α-AlF3(01-12) with one added AlF3 unit, ligand transfer F* + SOCl2 → Cl* + SOFCl, which hands Cl to the added Al atom (originally bonded to 5 F), 1.92 nm² cell by ωB97M-V//r²SCAN+rVV10 (remark: not checked against measurements) => ΔE_ads before reaction (negative if bound) -1.59 eV, reaction energy at infinite separation of both reactants and products 0.37 eV, reaction energy before product desorption, relative to the separated reactants -1.12 eV, desorption energy (E_des) of the gas-phase product 1.50 eV, E_rxn for the most stable form of the surface found, isolated reactants to isolated products 0.13 eV
(101) face of α-cristobalite (SiO₂) bearing 4.9 single silanols (≡Si–OH) per square nanometre, reaction Si-O-H* + GaMe3 → Si-O-GaMe2* + CH4 (next cycle's ligand exchange; following O-H* + SiCl4 → O-SiCl3* + HCl and then O-SiCl3* + H2O → O-SiCl2(OH)* + HCl and then O-SiCl2(OH)* + H2O → O-SiCl(OH)2* + HCl and then O-SiCl(OH)2* + H2O → O-Si(OH)3* + HCl; the grafted Si is bonded to one O of the surface), simulation cell of area 1.63 nm² by HSE06-D3(BJ)//r²SCAN+rVV10 (remark: not checked against measurements) => ΔE_ads of the pre-reaction complex (negative when bound) -0.84 eV, energy of reaction ΔEr (reactants and products both separated) -1.45 eV, reaction energy from separated reactants to separated products at the most favorable site found -1.68 eV, ΔE (separated reactants → adsorbed products, before desorption) -1.57 eV, desorption energy E_des of the gaseous product 0.12 eV
Si(110) with one F on each top Si atom, etch step (*Si)SiF3 + Br(g) → *Si• + SiBrF3(g) (Br• breaking the last Si-Si back bond; once the site has reacted with 2 F2), cell area 1.25 nm² by HSE06-D3(BJ)//r²SCAN+rVV10 (remark: not checked against measurements; without the halogen atom's spin-orbit coupling) => ΔE_ads before reaction (negative if bound) -0.16 eV, reaction energy at infinite separation of both reactants and products -2.73 eV, reaction energy before product desorption, relative to the separated reactants -3.04 eV
Cl-covered Ge(111), reaction P(SiH3)3(g) + Cl* → P(SiH3)2* + SiH3Cl(g) (exchange with a surface group; the two bonds swap partners) at a surface Ge atom, 1.25 nm² cell by r²SCAN+rVV10 (remark: not checked against measurements) => adsorption energy of the reactant before it reacts (negative values mean binding) -0.31 eV, E_rxn (separated products vs. separated reactants) 0.01 eV, reaction energy ΔE, separated reactants → adsorbed products (before desorption) -0.21 eV, E_des of the gaseous product 0.22 eV
β-Si₃N₄(0001) (NH₂: 6.0/nm², NH: 6.0/nm²), reaction N-H* + Si3H8 → N-SiH2(SiH3)* + SiH4 (first ligand exchange), simulation cell of area 1.50 nm² by r²SCAN+rVV10 (remark: not checked against measurements) => ΔE_ads of the pre-reaction complex (negative when bound) -0.47 eV, energy of reaction ΔEr (reactants and products both separated) -0.61 eV, reaction energy from separated reactants to separated products at the most favorable site found -0.70 eV, ΔE (separated reactants → adsorbed products, before desorption) -0.86 eV, desorption energy E_des of the gaseous product 0.25 eV
GaN(0001) with three Cl for every four top Ga atoms, ligand transfer Cl* + H(Me2amd) → Me2amd* + HCl (Me2amd = N,N'-dimethylacetamidinate), which hands Me2amd to a top Ga atom (originally bonded to 3 N and 2 Cl), cell area 1.05 nm² by r²SCAN+rVV10 (remark: not checked against measurements; the polar slab has an unscreened field) => ΔE_ads before reaction (negative if bound) -0.46 eV, reaction energy at infinite separation of both reactants and products 0.33 eV, reaction energy before product desorption, relative to the separated reactants 0.62 eV, E_rxn for the most stable form of the surface found, isolated reactants to isolated products 0.21 eV
H-terminated Si₀.₅Ge₀.₅(100)-(2×1) with one H per dimer atom, etch step (*Ge)(*Si)(*SiH)GeH + HF(g) → (*Si)(*SiH)GeHF + *GeH (HF breaking the Ge-Ge back bond), Ge site, starting neighbours H 1.54 Å, Si 2.40 Å, Si 2.46 Å, Ge 2.44 Å, the 2.44 Å bond breaks, 1.22 nm² surface cell by HSE06-D3(BJ)//r²SCAN+rVV10 (remark: not checked against measurements; one random arrangement of the alloy) => ΔE_ads prior to reaction (< 0 when bound) -0.19 eV, ΔE_rxn from isolated reactants to product 0.61 eV
fluorinated wz-ZnO(101̄0), 11.9 F nm⁻², ligand transfer F* + CH3COOH → CH3COO* + HF, which hands CH3COO to a top Zn atom (originally bonded to 4 F and 1 O), cell area 1.34 nm² by RPBE//r²SCAN+rVV10 (remark: not checked against measurements; the surface is metastable, as it has a lower form) => ΔE_ads before reaction (negative if bound) 0.04 eV, reaction energy at infinite separation of both reactants and products 0.43 eV, reaction energy before product desorption, relative to the separated reactants 0.40 eV, desorption energy (E_des) of the gas-phase product 0.03 eV, E_rxn for the most stable form of the surface found, isolated reactants to isolated products 0.42 eV